Simulation summary

Crystal	Space group	Case	Theory	Remark	Result
Zr5BN4 (100) surface	I4/m	ZrN-terminated, with ZrB beneath	r²SCAN	-	work function φ 2.8 eV
scheelite-type SrZnF4	-	point defect Y_Sr	r2SCAN with HSE06 band edges	-	no. of unpaired electrons for defect charge +1 0.00; no. of unpaired electrons for defect charge 0 1; no. of unpaired electrons for defect charge -1 0.00
Cu2CdGeTe3S	Cm	point defect F_S, in the growth regime where the defect forms most readily	r2SCAN+rVV10 with HSE06 band edges	-	energy of defect formation with the Fermi level at the gap centre 1.62 eV
3R-WSe2	-	point defect N_Se, at (0, 0, 0.25), Wyckoff 3a	r2SCAN+rVV10 with HSE06 band edges	-	trap level E_t − E_v (−/0) 0.17 eV; trap depth E_c − E_t (−/0) 1.38 eV
zinc-blende GaAs	F-43m	O on As's site	HSE	the host may rearrange around O_As(-1)	trap level E_t − E_v (−/+) 0.97 eV; trap depth E_c − E_t (−/+) 0.38 eV
Mg4ZnO5	C2/m	point defect N_O, Wyckoff position 4i (0.4, 0, 0.1)	r2SCAN with HSE06 band edges	-	trap level E_t − E_v (−/0) 2.14 eV; trap depth E_c − E_t (−/0) 3.26 eV
La3Gd5O12 (111) surface	I2_12_12_1	terminated by 3 O, with 6 O beneath and, on the other side, terminated by 2 O, with O beneath	r²SCAN	-	average surface formation energy 0.86 J/m²; filled surface-state position with respect to the VB maximum 0.37 eV; bulk CBM minus lowest unoccupied surface-state energy 0.41 eV; mean surface stress (f_xx + f_yy)/2 (tension positive) 0.6 N/m
AlN	P4_2/mnm	point defect S_N, in the growth regime where the defect forms most readily	r2SCAN with HSE06 band edges	further charges may be stable	E_f(q = +1, E_F = E_VBM) -1.45 eV; E_f(q = -1, E_F = E_VBM) 8.96 eV